Simulation summary

Crystal & Symmetry & System & Functional & Result \\
\hline
Nb-Zn-Mg-In compound Nb$_6$Zn$_2$Mg$_3$In & I4mm & - & GGA-PBEsol & calculated E$_g$ 0.00 eV \\
hafnium gallium nitride (Hf$_6$Ga$_2$N) & Fm$\bar{3}$m & - & GGA-PBEsol & bulk elastic modulus 143 GPa \\
Pd6AuAg & P4/mmm & neutral Ag-on-Au antisite, 32-atom cell, from the pure elements & GGA-PBEsol & ΔE$_f$ 0.12 eV \\
Rh7Pt & Fm-3m & Cu substituting for Pt, 1 in 4 & HSE & ΔE$_{sub}$ 0.54 eV \\